First-principles data

trigonal LaMgSnBr (P-3m1, trigonal) by hybrid DFT (HSE06) -> theoretical E_gap 0.9 eV
NaSbO2 (C2/c) by r²SCANh -> theoretical E_gap 2.4 eV
rhombohedral Ca3MoO6 (R-3, rhombohedral) by r²SCANh -> theoretical E_gap 3.8 eV
orthorhombic K2FeSe2 (Ibam, orthorhombic) by hybrid DFT (HSE06) -> theoretical E_gap 3.0 eV